Computed values

When interstitial K in cristobalite-like GeSe2 (I-42d) is calculated with r²SCAN+rVV10 (remark: this charge state isn't settled), the Bader charge on K for defect charge state q = -1 is 0.78 e and the Bader charge on K for defect charge state q = -3 is 0.77 e.